amorphous HfO2 with 6.7 OH per nm², reaction Hf(NMe2)4 → HfC8H24N4(H)* (in which the surface's O-H bond parts, with what it took from the surface in brackets; Hf(NMe2)4 = tetrakis(dimethylamido)hafnium) at a full inhibitor layer of FC6H4NH2 (bound by FC6H4NH2 + OH* → C6H5NF* + H2O; 3.3 per nm²), 1.19 nm² cell / optB88-vdW//r2SCAN+rVV10 (remark: not checked against measurements; one patch of a glass that a learned potential made) / apparent barrier (transition state vs. separated reactants): -0.66 eV / transition-state energy relative to the adsorbed state: 0.47 eV / final-state energy with products adsorbed, relative to reactants at infinite separation: -1.18 eV
bare Ru(0001), reaction CoCp(CO)2 → C7H4CoO2* + H* (by C-H scission; CoCp(CO)2 = dicarbonyl(cyclopentadienyl)cobalt) at a full inhibitor layer of acetic acid (bound by AcOH → C2H3O2* + ½ H2; 7.6 per nm²), 1.57 nm² cell / r2SCAN+rVV10 (remark: not checked against measurements; a structure isn't fully relaxed; a surface atom is drawn up, over an unknown barrier; from a constrained structure, not a true saddle; the inhibitors move aside, over an unknown barrier) / apparent barrier (transition state vs. separated reactants): 5.87 eV / transition-state energy relative to the adsorbed state: 6.35 eV / change in transition-state energy on inhibition, inhibited minus uninhibited, most favourable site on each surface: 9.09 eV
bare W(110), reaction C3H7O* + H2 → iPrOH + H* at a full inhibitor layer of isopropanol (bound by iPrOH → C3H7O* + ½ H2; 4.0 per nm²), 1.48 nm² cell / optB88-vdW//r2SCAN+rVV10 (remark: r2SCAN+rVV10 missed its lab check on layers' densities and losses; a barrierless path may exist; a higher saddle may lie on the way) / apparent barrier (transition state vs. separated reactants): 0.52 eV / largest barrier from any local minimum along the path: 1.69 eV